{"formula": "Nb5Ru", "sg": "P4/mmm", "xc": "DFT-PBEsol", "volume [Å³/atom]": 16.7}
{"formula": "Mg₃Hg₄Se₂Te₅", "sg": "R3m", "case": "at 4 GPa", "xc": "DFT-HSE06", "calculated smallest direct gap [eV]": 0.736}
{"formula": "Ti₂PtNiSi₂", "sg": "R3m", "case": "ε_[112̄0] = +2.4%, uniaxial", "xc": "LAK", "energy relative to the unstrained cell [meV/atom]": 6.180, "uniaxial stress, positive in tension [GPa]": 5.139}
{"formula": "BaMnZnF6", "sg": "P312", "xc": "MACE-MPA-0 (machine-learned potential)", "remark": "without LO-TO splitting", "top optical phonon [cm-1]": 404}
{"formula": "HfS2I2", "sg": "P-1", "xc": "DFT (LDA)", "remark": "doubtful: it includes the strain energy of another functional's geometry", "energy of formation [eV/atom]": -1.22}
{"formula": "C₂₂H₈S₆", "sg": "P1̄", "xc": "DFT (LDA)", "hole mass (harmonic mean over directions) [m_e]": 4.565}
{"formula": "Ti₂CoPd₂Si₄", "sg": "P3̄m1", "xc": "HISS", "volume [Å³/atom]": 15.1}
{"formula": "Pt₄AgPdGe₂", "sg": "Cm", "xc": "PET-OMAD-S (machine-learned potential)", "shear modulus (Hill average) [GPa]": 38.73, "Young's modulus (Hill average) [GPa]": 108.2, "Poisson's ratio (Hill average)": 0.397, "longitudinal speed of sound in a polycrystal [km/s]": 3.814, "transverse speed of sound in a polycrystal [km/s]": 1.578, "elastic Debye temperature [K]": 214.5}
{"formula": "cubic spinel CuRh₂O₄", "xc": "DFT-PBEsol", "net moment [μB/atom]": 0.10}
{"formula": "LuClAt₂", "sg": "R3m", "xc": "PET-MAD-S 1.6+D3(BJ) (machine-learned potential)", "elastic constant C11 [GPa]": 37.71, "elastic constant C12 [GPa]": 55.03, "elastic constant C13 [GPa]": 8.33, "elastic constant C33 [GPa]": 24.05, "elastic constant C44 [GPa]": 7.07}
{"formula": "In₃Al₂N₂As₃", "sg": "R3m", "case": "under biaxial strain of +1.2% in the (0001) plane", "xc": "SevenNet-0 (machine-learned potential)", "volume [Å³/atom]": 21.7}
{"formula": "ordered GaTeCl₀.₅Br₀.₅", "sg": "Cm", "case": "keeping the Al₂Te₂ClBr lattice", "xc": "revM06", "calculated smallest direct gap [eV]": 3.605}